Simulation summary

r²SCAN run on rhombohedral ZnBeIr2Co2Ti2 in No. 166 finished: net magnetization = 0.0 μB/atom
r²SCAN run on orthorhombic AlP in No. 45 finished: formation energy from the elements = -0.7 eV per atom; vs experimental value: AlP (zincblende, F-43m): formation enthalpy -164.4 kJ/mol (298.15 K)
AMSET without the carriers' screening of phonons (r2SCAN's bands fitted to HSE06's, with spin-orbit coupling) run on triclinic GaGe2SbTe6 in No. 1 finished: p-type Seebeck coefficient S (10¹⁹ cm⁻³, 600 K, AMSET) = 378 μV/K, Fröhlich scattering rate for holes in the pristine material at 600 K = 92.8 per ps, relative contribution of polar optical phonons to hole scattering in the pure crystal at 600 K = 88 %, AMSET-predicted p-type electrical conductivity at a carrier density of 10¹⁹ cm⁻³ and T = 600 K = 33 S/cm
r²SCAN run on (201) monoclinic Al6TeO12 surface in No. 12 finished: valence band maximum below the vacuum level = 8.0 eV
r2SCAN+U run on tetragonal VTiO4 in No. 109 finished: K0 = 256 GPa
r2SCAN+DMFT at 600 K with no U on the anions, paramagnetic, at long wavelengths run on rhombohedral MoLaO3 in No. 148 finished: long-wavelength refractive index from DMFT = 2.37
r²SCAN run on hexagonal Ge4Mo3N9 in No. 187 finished: net magnetization = 0.0 μB/atom
r²SCAN run on beta-LuBO3 finished: computed lowest direct bandgap = 6.11 eV
r²SCAN run on RhGe2 in C2/m finished: net magnetization = 0.0 μB/atom
r2SCAN+rVV10 run on rhombohedral SnInTe2 in No. 166 finished: V/N = 31 Å^3/atom
DD-RSH-CAM with spin-orbit coupling run on orthorhombic BeLi2Se2 in No. 72 finished: computed Eg^dir − Eg (DD-RSH-CAM) = 0.00 eV
r2SCAN+U run on orthorhombic Fe4PbSr6O10Br4Cl2 in No. 25 finished: volumetric mass density = 4.79 g/cm^3, formation energy ΔEcp relative to the most competing phases = 43 meV per atom
phonons at Γ and the response to a field (r2SCAN+rVV10) run on rhombohedral SnBaGeSbAs in No. 160 finished: static dielectric constant εs (AMSET input) = 33.8, polar phonon effective energy ħω_eff = 18 meV
r²SCAN run on trigonal RhAg2TlO4 in No. 162, temperature: 300, grain: 50 finished: κL along c at 300 K (r2SCAN-BTE) = 4.24 W/(m·K), κL/κL,bulk for a grain size of 50 nm (r2SCAN, 300 K) = 56 %
r2SCAN with the gap of HSE06, with independent particles run on trigonal BaNa2S2 in No. 164 finished: Im(ñ) of the film at 193 nm = 1.10, refractive index n of the film at 193 nm = 2.12
r2SCAN+rVV10 run on rhombohedral PaNaO3 in No. 167 finished: V/N = 15 Å^3/atom
Boltzmann equation in r2SCAN run on rhombohedral AuSiAs in No. 160, temperature: 300 finished: r2SCAN BTE lattice thermal conductivity at 300 K, averaged over x, y and z = 13.41 W/(m·K), lattice thermal conductivity along the least conductive direction at 300 K (r2SCAN) = 11.38 W/(m·K), lattice thermal conductivity anisotropy κ_max/κ_min at 300 K (r2SCAN) = 1.5, mode-averaged phonon linewidth normalized by frequency at 300 K with the r2SCAN meta-GGA = 1.4 %, proportion of κL due to wave-like phonon tunnelling at 300 K (Boltzmann equation, r2SCAN) = 0.19 %
r²SCAN run on cubic Ta2O3N in No. 224 finished: K0 = 316 GPa
r²SCAN run on CuAlSi2As4 in Pc finished: LTC in the direction of easiest heat flow at 300 K from the phonon Boltzmann equation at the r2SCAN level = 26.43 W/(m·K)
Meep, on r2SCAN with the gap of HSE06 run on trigonal AlIn3Se4 in No. 156 finished: extinction ratio of the wire grid at 248 nm = 42.2 dB, pass-axis transmittance of the wire grid at 248 nm = 41 %
r2SCAN+rVV10 run on (0001) trigonal Sc2SCl2 surface in No. 164 finished: surface formation energy = 0.1 J/m^2
phonons alone in r2SCAN, at 300 K run on trigonal Be15Pd2Li in No. 156 finished: conduction-electron mean free path at 300 K calculated with r2SCAN plus any correction for spin-orbit interaction = 10.6 nm, electron-phonon resistivity ρe-ph at T = 300 K = 27.63 μΩ·cm
r2SCAN+rVV10 run on trigonal Sn3NaCs2Sb3 in No. 156 finished: volumetric mass density = 4.96 g/cm^3, formation energy ΔEcp relative to the most competing phases = 9 meV per atom, cohesive energy per atom = 2.79 eV per atom
HSE06 run on rhombohedral NaGa3Se2O8F6 in No. 166 finished: formation energy from the elements = -1.8 eV per atom
r2SCAN+U run on triclinic Ti2O3 in No. 2 finished: formation energy from the elements = -3.1 eV per atom; vs experimental value: Ti2O3 (R-3c): formation enthalpy -1518 kJ/mol (298 K)
r²SCAN run on (0001) hexagonal Fe3GePo2 surface in No. 194, spin polarization neglected finished: vacuum work function = 4.1 eV
r2SCAN+rVV10 run on KNaSb2Se4 in P2/c finished: net magnetization = 0.0 μB/atom
r²SCAN run on Ca7Sn2Bi2 in R-3m finished: formation energy from the elements = -0.9 eV per atom
r²SCAN run on (10-10) wadeite-type TiTl2Si3O9 surface finished: valence band maximum below the vacuum level = 6.2 eV
r²SCAN run on Cs2LiScF6 in Fm-3m, (111) surface finished: surface formation energy = 0.2 J/m^2
r²SCAN run on orthorhombic SnRuMn in No. 62 finished: net magnetization = 0.0 μB/atom
HSE06 run on tetragonal MnZnS2 in No. 115 finished: computed lowest direct bandgap = 3.60 eV